DFT results

crystal; space group; method; density of states within about 0.4 eV of the Fermi level [states/eV per atom]
Ga7P2Bi4Sb; R3m; vdW-DF-cx; 0.117